Computed values

* bare Co(0001) surface, reaction CoCp(CO)2 → Co(C5H5)(CO)* + CO* (CoCp(CO)2 = dicarbonyl(cyclopentadienyl)cobalt) at a full inhibitor layer of aniline (bound by aniline → C6H6N* + ½ H2; 2.0 per nm²), 1.47 nm² cell: optB88-vdW//r²SCAN+rVV10 (remark: not checked against measurements; the inhibitors move aside, over an unknown barrier) reaction energy (from the separated reactants to the adsorbed products) -2.73 eV
* β-Si3N4(0001) with 6.0 Si-H/nm² and 6.0 NH/nm², reaction N-H* + Hf(NMe2)4 → N-Hf(NMe2)3* + HNMe2 (Hf(NMe2)4 = tetrakis(dimethylamido)hafnium), 1.50 nm² cell: optB88-vdW//r²SCAN+rVV10 (remark: not checked against measurements; the gaseous product is hardly bound there) reaction energy (from the separated reactants to the adsorbed products) -0.01 eV
* (2×1)-O/W(110) with 1/2 ML of O at 3-fold sites, reaction MoCl5 → MoCl4* + Cl* at a full inhibitor layer of butanethiol (bound by BuSH → C4H9S* + ½ H2; 5.3 per nm²), 1.70 nm² cell: rev-vdW-DF2//r²SCAN+rVV10 (remark: not checked against measurements; a product has no bond to the surface, and might desorb; includes a rearrangement of the surface; the inhibitors move aside, over an unknown barrier) reaction energy (from the separated reactants to the adsorbed products) -0.35 eV
* amorphous MoO3 with an OH density of 4.1 nm⁻², as a model of native Mo oxide, reaction O-H* + MoCl5 → O-MoCl4* + HCl at a full inhibitor layer of bis(dimethylamino)dimethylsilane (bound by SiMe2(NMe2)2 + H* → SiC4H12N* + C2H7N; 2.0 per nm²), less one molecule per cell,, 1.46 nm² cell: rev-vdW-DF2//r²SCAN+rVV10 (remark: not checked against measurements; one patch of a glass that a learned potential made; the reference layer relaxed to a lower form) reaction energy (from the separated reactants to the adsorbed products) -0.92 eV, reaction energy (from the separated reactants to the separated products) -0.71 eV
* amorphous HfO2 surface with an OH density of 6.7 nm⁻², reaction O-[C2H6ClSi]* + Hf(NMe2)4 → O-Hf(NMe2)3* + [C2H6ClSi]NMe2 (Hf(NMe2)4 = tetrakis(dimethylamido)hafnium) at a full inhibitor layer of dichlorodimethylsilane (bound by SiMe2Cl2 + H* → SiC2H6Cl* + HCl; 3.3 per nm²), less one molecule per cell,, 1.19 nm² cell: r²SCAN+rVV10 (remark: not checked against measurements; one patch of a glass that a learned potential made) reaction energy (from the separated reactants to the adsorbed products) 0.19 eV, reaction energy (from the separated reactants to the separated products) -0.62 eV
* hydroxylated wurtzite ZnO(0001), with 5.6 bridging OH per nm², reaction MoO2Cl2 → MoO2Cl* + Cl* at a full inhibitor layer of (dimethylamino)trimethylsilane (bound by SiMe3(NMe2) + H* → SiC3H9* + C2H7N; 2.8 per nm²), 1.44 nm² cell: HSE06-D3(BJ)//r²SCAN+rVV10 (remark: not checked against measurements; a product has no bond to the surface, and might desorb; a surface atom is drawn up, over an unknown barrier; the polar slab has an unscreened field) reaction energy (from the separated reactants to the adsorbed products) -0.98 eV
* amorphous SiO2 surface with an OH density of 4.1 nm⁻², reaction O-[C3H9Si]* + Co(iPr-amd)2 → O-Co(iPr-amd)* + [C3H9Si]iPr-amd (Co(iPr-amd)2 = bis(N,N'-diisopropylacetamidinato)cobalt) at a full inhibitor layer of (dimethylamino)trimethylsilane (bound by SiMe3(NMe2) + H* → SiC3H9* + C2H7N; 2.8 per nm²), 1.45 nm² cell: optB88-vdW//r²SCAN+rVV10 (remark: not checked against measurements; one patch of a glass that a learned potential made; the slab has a lower form) reaction energy (from the separated reactants to the adsorbed products) 1.30 eV
* hydroxylated monoclinic ZrO2(-111), with 4.5 bridging OH per nm², carrying the product of O-H* + Ru(PhEt)(Et-chd) → O-Ru(PhEt)(Et-chd·H)*, reaction Ru(PhEt)(Et-chd·H)* + H2 → RuH(PhEt)(Et-chd·H)* + H* (with that H on an atom that held the fragment), 1.33 nm² cell: HSE06-D3(BJ)//r²SCAN+rVV10 (remark: not checked against measurements; the reference surface relaxed to a lower form; the surface rearranged as it relaxed) reaction energy (from the separated reactants to the adsorbed products, with the surface annealed) -0.57 eV
* Si0.5Ge0.5(100)-(2×1), with one H on each dimer atom, reaction MoF6 → MoF5* + F* (opening one of the surface's Si-Ge bonds), 1.22 nm² cell: rev-vdW-DF2//r²SCAN+rVV10 (remark: not checked against measurements; one random arrangement of the alloy) reaction energy (from the separated reactants to the adsorbed products) -0.44 eV
* pristine TiN(100), reaction MoCl5 → MoCl4* + Cl* at a full inhibitor layer of phenylphosphonic acid (bound by PhPO3H2 → PC6H6O3* + ½ H2; 4.5 per nm²), less one molecule per cell,, 1.78 nm² cell: r²SCAN+rVV10 (remark: not checked against measurements; a product has no bond to the surface, and might desorb) reaction energy (from the separated reactants to the adsorbed products) -2.48 eV
* bare Ru(0001) surface, reaction [C8H20NSi]* + Hf(NMe2)4 → NMe2* + [C8H20NSi]Hf(NMe2)3* (Hf(NMe2)4 = tetrakis(dimethylamido)hafnium) at a full inhibitor layer of butyl(dimethylamino)dimethylsilane (bound by SiMe2(nBu)(NMe2) → SiC8H20N* + ½ H2; 1.9 per nm²), less one molecule per cell,, 1.57 nm² cell: r²SCAN+rVV10 (remark: not checked against measurements) reaction energy (from the separated reactants to the adsorbed products) -0.55 eV
* amorphous Al2O3 surface with an OH density of 7.2 nm⁻², reaction Mo(CO)6 → Mo(CO)5* + CO at a full inhibitor layer of octylphosphonic acid (bound by OctPO3H2 → OctPO3H2*; 4.5 per nm²), less one molecule per cell,, 1.11 nm² cell: optB88-vdW//r²SCAN+rVV10 (remark: not checked against measurements; one patch of a glass that a learned potential made; the reference layer relaxed to a lower form; the slab has a lower form) reaction energy (from the separated reactants to the adsorbed products) 1.03 eV
* (2×1)-O/Mo(110) with 1/2 ML of O at 3-fold sites, reaction Hf(NMe2)4 → C8H23HfN4* + H* (by C-H scission, on the surface's metal atoms; Hf(NMe2)4 = tetrakis(dimethylamido)hafnium) at a full inhibitor layer of butanethiol (bound by BuSH → C4H9S* + ½ H2; 5.0 per nm²), 1.82 nm² cell: r²SCAN+rVV10 (remark: not checked against measurements; a product has no bond to the surface, and might desorb) reaction energy (from the separated reactants to the adsorbed products) 0.88 eV
* bare Cu(111) surface, reaction Ta(NtBu)(NMe2)3 → C10H26N4Ta* + H* (by C-H scission; Ta(NtBu)(NMe2)3 = (tert-butylimido)tris(dimethylamido)tantalum), 1.48 nm² cell: RPBE//r²SCAN+rVV10 (remark: not checked against measurements) reaction energy (from the separated reactants to the adsorbed products, with the surface annealed) 2.18 eV
* amorphous TiO2 (4.1 OH/nm²) after the reaction Mo(C6H6)2 → Mo(C6H6)* + C6H6, reaction Mo(C6H6)* + H2 → MoH(C6H6)* + H* (with that H on an atom that held the fragment), 1.46 nm² cell: optB88-vdW//r²SCAN+rVV10 (remark: not checked against measurements; one patch of a glass that a learned potential made; the precursor's own reaction is doubtful; the reference surface relaxed to a lower form) reaction energy (from the separated reactants to the adsorbed products) 0.53 eV
* disordered RuO2 layer on Ru(0001), with 3.8 OH per nm² (a model of ruthenium's native oxide), reaction HfCpCl3 → Hf(C5H5)Cl2* + Cl* (HfCpCl3 = trichloro(cyclopentadienyl)hafnium), 1.57 nm² cell: rev-vdW-DF2//r²SCAN+rVV10 (remark: not checked against measurements; its electronic state is in doubt; one patch of a glass that a learned potential made) reaction energy (from the separated reactants to the adsorbed products, with the surface annealed) -1.82 eV